With ωB97M-V//ωB97X-D3(BJ), we obtain for the formation of Nb(N(CH$_{3}$)$_{2}$)(CH$_{3}$)$_{3}$Cl and SiH$_{3}$Cl from Nb(CH$_{3}$)$_{3}$Cl$_{2}$ and SiH$_{3}$N(CH$_{3}$)$_{2}$ by gas-phase ligand exchange an Eckart-barrier tunneling enhancement factor at the highest saddle point at 100 °C of 1, an Eckart-barrier tunneling enhancement factor at the highest saddle point at 200 °C of 1, an Eckart-barrier tunneling enhancement factor at the highest saddle point at 300 °C of 1 and an Eckart-barrier tunneling enhancement factor at the highest saddle point at 400 °C of 1.
Calculations on the vapor-phase conversion of HfH$_{2}$F$_{2}$ and SiH$_{4}$ into HfH$_{3}$F and SiH$_{3}$F by exchange of ligands with ωB97M-V//ωB97X-D3(BJ) yield an Eckart-barrier tunneling enhancement factor at the highest saddle point at 100 °C of 1, an Eckart-barrier tunneling enhancement factor at the highest saddle point at 200 °C of 1, an Eckart-barrier tunneling enhancement factor at the highest saddle point at 300 °C of 1 and an Eckart-barrier tunneling enhancement factor at the highest saddle point at 400 °C of 1.
Calculations on the bimolecular gas-phase abstraction step H + Si(CH$_{3}$)$_{4}$ → Si(CH$_{2}$)(CH$_{3}$)$_{3}$ + H$_{2}$ with ωB97M-V//ωB97X-D3(BJ) yield an Eckart-barrier tunneling enhancement factor at the highest saddle point at 100 °C of 4.2, an Eckart-barrier tunneling enhancement factor at the highest saddle point at 200 °C of 2.4, an Eckart-barrier tunneling enhancement factor at the highest saddle point at 300 °C of 1.8 and an Eckart-barrier tunneling enhancement factor at the highest saddle point at 400 °C of 1.5.
With ωB97M-V//ωB97X-D3(BJ), we obtain for the gas-phase ligand exchange Mo(CH2CHCH2)Cp(CO)2 + SiH2Cl2 → MoHCp(CO)2 + SiHCl2CH2CHCH2 an Eckart-barrier tunneling enhancement factor at the highest saddle point at 100 °C of 1.1, an Eckart-barrier tunneling enhancement factor at the highest saddle point at 200 °C of 1, an Eckart-barrier tunneling enhancement factor at the highest saddle point at 300 °C of 1 and an Eckart-barrier tunneling enhancement factor at the highest saddle point at 400 °C of 1.
Calculations on the gas-phase conversion of BCl$_{2}$I to BClI$_{2}$ via protonolysis by HI with release of HCl with ωB97M-V//ωB97X-D3(BJ) yield an Eckart-barrier tunneling enhancement factor at the highest saddle point at 100 °C of 1.9, an Eckart-barrier tunneling enhancement factor at the highest saddle point at 200 °C of 1.5, an Eckart-barrier tunneling enhancement factor at the highest saddle point at 300 °C of 1.3 and an Eckart-barrier tunneling enhancement factor at the highest saddle point at 400 °C of 1.2.
Calculations on the gas-phase protolysis MoHCp(CO)3 + HCOOH → Mo(HCOO)Cp(CO)3 + H2 with ωB97M-V//ωB97X-D3(BJ) yield an Eckart-barrier tunneling enhancement factor at the highest saddle point at 100 °C of 1.1, an Eckart-barrier tunneling enhancement factor at the highest saddle point at 200 °C of 1.1, an Eckart-barrier tunneling enhancement factor at the highest saddle point at 300 °C of 1.1 and an Eckart-barrier tunneling enhancement factor at the highest saddle point at 400 °C of 1.
Calculations on the vapor-phase conversion of WHF$_{5}$ and BH$_{3}$ into WH$_{2}$F$_{4}$ and BH$_{2}$F by exchange of ligands with ωB97M-V//ωB97X-D3(BJ) (ωB97X-V for some structures) yield an Eckart-barrier tunneling enhancement factor at the highest saddle point at 100 °C of 1, an Eckart-barrier tunneling enhancement factor at the highest saddle point at 200 °C of 1, an Eckart-barrier tunneling enhancement factor at the highest saddle point at 300 °C of 1 and an Eckart-barrier tunneling enhancement factor at the highest saddle point at 400 °C of 1.
Calculations on the gas-phase reaction MoOCl4 + Si(CH3)(OSiH3)3 → Mo(OSi(OSiH3)3)(CH3)Cl4 (second reactant: a molecular model of a methyl; surface modeled: a low-k organosilicate) with ωB97M-V//ωB97X-D3(BJ) (ωB97X-V for some structures) yield an Eckart-barrier tunneling enhancement factor at the highest saddle point at 100 °C of 1.1, an Eckart-barrier tunneling enhancement factor at the highest saddle point at 200 °C of 1, an Eckart-barrier tunneling enhancement factor at the highest saddle point at 300 °C of 1 and an Eckart-barrier tunneling enhancement factor at the highest saddle point at 400 °C of 1.
With ωB97M-V//ωB97X-D3(BJ), we obtain for the vapor-phase conversion of HfF$_{4}$ and SiCl$_{4}$ into HfClF$_{3}$ and SiCl$_{3}$F by exchange of ligands an Eckart-barrier tunneling enhancement factor at the highest saddle point at 100 °C of 1, an Eckart-barrier tunneling enhancement factor at the highest saddle point at 200 °C of 1, an Eckart-barrier tunneling enhancement factor at the highest saddle point at 300 °C of 1 and an Eckart-barrier tunneling enhancement factor at the highest saddle point at 400 °C of 1.
With ωB97M-V//ωB97X-D3(BJ), we obtain for the ligand-exchange reaction SiH(N(CH₃)₂)3 + AlCl₃ → SiCl(N(CH₃)₂)3 + AlHCl₂ in the gas phase an Eckart-barrier tunneling enhancement factor at the highest saddle point at 100 °C of 1, an Eckart-barrier tunneling enhancement factor at the highest saddle point at 200 °C of 1, an Eckart-barrier tunneling enhancement factor at the highest saddle point at 300 °C of 1 and an Eckart-barrier tunneling enhancement factor at the highest saddle point at 400 °C of 1.
Calculations on the vapor-phase conversion of SiH$_{2}$I$_{2}$ and BCl$_{3}$ into SiHClI$_{2}$ and BHCl$_{2}$ by exchange of ligands with ωB97M-V//ωB97X-D3(BJ) yield an Eckart-barrier tunneling enhancement factor at the highest saddle point at 100 °C of 1, an Eckart-barrier tunneling enhancement factor at the highest saddle point at 200 °C of 1, an Eckart-barrier tunneling enhancement factor at the highest saddle point at 300 °C of 1 and an Eckart-barrier tunneling enhancement factor at the highest saddle point at 400 °C of 1.
With ωB97M-V//ωB97X-D3(BJ), we obtain for the gas-phase protolysis TiCpCl3 + HI → TiCpCl2I + HCl an Eckart-barrier tunneling enhancement factor at the highest saddle point at 100 °C of 1.1, an Eckart-barrier tunneling enhancement factor at the highest saddle point at 200 °C of 1.1, an Eckart-barrier tunneling enhancement factor at the highest saddle point at 300 °C of 1 and an Eckart-barrier tunneling enhancement factor at the highest saddle point at 400 °C of 1.
Calculations on the vapor-phase conversion of SiCl$_{3}$CH$_{3}$ and Al(CH$_{3}$)$_{3}$ into SiCl$_{2}$(CH$_{3}$)$_{2}$ and Al(CH$_{3}$)$_{2}$Cl by exchange of ligands with ωB97M-V//ωB97X-D3(BJ) yield an Eckart-barrier tunneling enhancement factor at the highest saddle point at 100 °C of 1, an Eckart-barrier tunneling enhancement factor at the highest saddle point at 200 °C of 1, an Eckart-barrier tunneling enhancement factor at the highest saddle point at 300 °C of 1 and an Eckart-barrier tunneling enhancement factor at the highest saddle point at 400 °C of 1.
With ωB97M-V//ωB97X-D3(BJ), we obtain for the vapor-phase conversion of Ti(CH$_{3}$)Cl$_{3}$ and SiCl$_{4}$ into TiCl$_{4}$ and SiCl$_{3}$CH$_{3}$ by exchange of ligands an Eckart-barrier tunneling enhancement factor at the highest saddle point at 100 °C of 1, an Eckart-barrier tunneling enhancement factor at the highest saddle point at 200 °C of 1, an Eckart-barrier tunneling enhancement factor at the highest saddle point at 300 °C of 1 and an Eckart-barrier tunneling enhancement factor at the highest saddle point at 400 °C of 1.
With ωB97M-V//ωB97X-D3(BJ), we obtain for the gas-phase protolysis Si(CH3)4 + CH3OH → Si(CH3)3(OCH3) + CH4 an Eckart-barrier tunneling enhancement factor at the highest saddle point at 100 °C of 1.6, an Eckart-barrier tunneling enhancement factor at the highest saddle point at 200 °C of 1.3, an Eckart-barrier tunneling enhancement factor at the highest saddle point at 300 °C of 1.2 and an Eckart-barrier tunneling enhancement factor at the highest saddle point at 400 °C of 1.1.
Calculations on the gas-phase reaction of nickel acetylacetonate, Ni(acac)2, with NH$_{2}$ to form Ni(CH$_{3}$C(O)CHC(CH$_{2}$)O)(acac) and NH$_{3}$ (acac: acetylacetonate) with ωB97M-V//ωB97X-D3(BJ) yield an Eckart-barrier tunneling enhancement factor at the highest saddle point at 100 °C of 9.2, an Eckart-barrier tunneling enhancement factor at the highest saddle point at 200 °C of 3.9, an Eckart-barrier tunneling enhancement factor at the highest saddle point at 300 °C of 2.5 and an Eckart-barrier tunneling enhancement factor at the highest saddle point at 400 °C of 2.